First-principles data

Compound  Space group  System  Functional  Result
MgAl  R-3m  (10-10) surface, 5.3 Å film  DFT-LDA  WF 3.74 eV
AuCuIn2  P-3m1, trigonal  (10-10)-oriented surface, 10.9 Å thick film  DFT (PBEsol)  calculated band gap E_g 0.00 eV
Au3CuSn4  C2/m, monoclinic  (100)-oriented surface, 16.1 Å thick film  revPBE+D3(BJ)  mean density of states in a window of roughly ±0.2 eV centred on E_F 0.440 states/eV per atom
K5AuPAs  P63mc, hexagonal  -  DFT-LDA  a-axis length 5.517 Å; lattice parameter c 18.58 Å
Al2Cd  I4/mmm, tetragonal  neutral aluminum on the cadmium site, cell size N_atoms = 27  DFT (PBE)  mean density of states in a window of roughly ±0.4 eV centred on E_F 0.398 states/eV per atom
NiAs-type CrSb  -  (10-10)-oriented surface, 3.5 Å thick film  r2SCAN meta-GGA  mean density of states in a window of roughly ±0.2 eV centred on E_F 1.038 states/eV per atom; largest local magnetic moment (spin contribution) 3.596 Bohr magnetons
BP  P63/mmc, hexagonal  two-dimensional crystal, 2 ML  DFT-LDA  cleavage energy 0.18 J/m2
AlIn3P2As2  Pm, monoclinic  -  DFT (PBE)  formation energy from the elements -0.28 eV per atom